Calculated properties

r2SCAN run on InAl3Sb4 in Pmc21 finished: D_calc = 4.61 g/cm3, energy relative to the most stable decomposition products = 13 meV atom⁻¹, crystal binding energy relative to isolated atoms = 3.17 eV per atom
r²SCAN+D4 run on Ti3SeS in P4/nmm, (001) face finished: specific surface energy = 0.17 J m⁻²
r²SCAN+rVV10 run on Cu2MgSiTeSe3 in Cm finished: formation energy from the elements = -0.54 eV per atom
r2SCAN run on Ba2TcO5 in Pnma finished: maximum on-site magnetic moment = 0.43 μB, magnetisation μ0M = 0.00 T
r²SCAN+rVV10 run on SrMgSn2O6 in R3 finished: D_calc = 5.99 g/cm3, energy relative to the most stable decomposition products = 80 meV atom⁻¹, crystal binding energy relative to isolated atoms = 5.14 eV per atom
r2SCAN run on Bi2Mg16Cd7Te23 in P1, (010) face (remark: may be polar) finished: specific surface energy = 0.31 J m⁻²
r2SCAN run on Ta12VO33 in C2 finished: average volume per atom = 13.7 Å³/atom
r²SCAN+rVV10 run on Ba2Ge3Si in Pnma finished: shear modulus G = 21 GPa, E-modulus = 53 GPa
r²SCAN+rVV10 run on LiTl5Sr9O12 in P31m finished: formation energy from the elements = -2.31 eV per atom
r2SCAN run on Cd11Zn4AlPTe15 in Cm, (001) face finished: specific surface energy = 0.27 J m⁻²
r2SCAN run on Cu6RhO8 in P-1 finished: formation energy from the elements = -0.73 eV per atom
r2SCAN run on LiMgRhSi in F-43m finished: calculated E_gap = 0.00 eV
r2SCAN run on ZnMoN2 in R3m, (0001) face (remark: may be polar) finished: specific surface energy = 1.65 J m⁻²
r2SCAN run on ScAuPb in F-43m, (100) face finished: specific surface energy = 1.12 J m⁻²
r²SCAN+rVV10 run on AgBi4S7 in P-3m1 finished: D_calc = 6.58 g/cm3, energy relative to the most stable decomposition products = 60 meV atom⁻¹, crystal binding energy relative to isolated atoms = 3.24 eV per atom, total density of states (TDOS) at EF = 0.40 per eV per atom
r²SCAN+rVV10 run on NaSmS2 in R-3m finished: formation energy from the elements = -2.12 eV per atom